First-principles data

crystal	space group	case	theory	remark	result	experiment
ordered AlAs<sub>0.5</sub>Sb<sub>0.5</sub>	P-4m2	at p = 4 GPa	r²SCAN	-	hole effective mass (harmonic mean over directions) 0.239 m_0	-
C	Fd-3m	+0.8% uniaxial strain along [001]	PBE+D2	-	hole effective mass (harmonic mean over directions) 0.344 m_0; strain energy per atom 1.157 meV atom⁻¹; stress along the uniaxial loading direction (positive for tension) 8.319 GPa	unstrained C (diamond, Fd-3m): hole mass = 0.75 m_e (298 K)
boron nitride	F-43m	at p = 4 GPa	RPBE	-	hole effective mass (harmonic mean over directions) 0.533 m_0	-
rutile tin(IV) oxide	-	at p = 8 GPa	PBEsol	-	hole effective mass (harmonic mean over directions) 1.335 m_0	-
Al3P2Sb	I-4m2	+0.8% biaxial strain in the (001) plane	PBEsol	doubtful	hole effective mass (harmonic mean over directions) 0.271 m_0	-
TiSi<sub>3</sub>C<sub>4</sub>	P-4m2	(001) biaxial strain, ε = +1%	PBE	-	hole effective mass (harmonic mean over directions) 0.676 m_0; strain energy per atom 2.280 meV atom⁻¹; mean in-plane stress σ<sub>∥</sub> (positive = tensile) 3.443 GPa	-
B4 magnesium selenide	-	(0001) biaxial strain, ε = +1%	PBEsol	-	hole effective mass (harmonic mean over directions) 0.467 m_0; strain energy per atom 1.125 meV atom⁻¹; mean in-plane stress σ<sub>∥</sub> (positive = tensile) 0.708 GPa	-
3C-carborundum	-	+2% strain along [110], no Poisson relaxation	GFN1-xTB (tight binding)	-	hole effective mass (harmonic mean over directions) 0.729 m_0; strain energy per atom 5.641 meV atom⁻¹; stress along the uniaxial loading direction (positive for tension) 7.901 GPa	unstrained SiC (3C, F-43m): hole mass = 0.45 m_e